Simulation summary

monoclinic sodium biselenate (NaHSeO4) [P2_1/c, monoclinic], (001) face, outermost layer Na, subsurface O by r2SCAN -> theoretical electronic band gap of the surface 4.53 eV
KZn(BH4)Cl2 [P21/m], (10-1) surface, ending in Cl over H and ZnBH2 by r2SCAN -> theoretical electronic band gap of the surface 5.26 eV
(101)-oriented monoclinic As2O8SrV surface [C2/m, monoclinic], outermost layer O, subsurface O and 2 O by r²SCAN+U -> theoretical electronic band gap of the surface 1.40 eV
(112)-oriented tetragonal ordered Cd0.5Zn0.5S surface [P-4m2, tetragonal], outermost layer S, subsurface CdZn by r2SCAN -> theoretical electronic band gap of the surface 1.93 eV
orthorhombic barium gallate (BaGa2O4) [Cmc2_1, orthorhombic], (110) face, outermost layer GaO2, subsurface Ba by r2SCAN -> theoretical electronic band gap of the surface 2.95 eV
(001)-oriented monoclinic Au2F8Mg surface [P2_1/c, monoclinic], outermost layer F, subsurface F and Au by r2SCAN -> theoretical electronic band gap of the surface 2.12 eV
(100)-oriented triclinic AgCoO4P surface [P-1, triclinic], outermost layer O, subsurface O and AgP by r²SCAN+U -> theoretical electronic band gap of the surface 2.17 eV
KMnF4·H2O [C2/c], (10-1) surface, ending in H over HO by r²SCAN+U -> theoretical electronic band gap of the surface 2.00 eV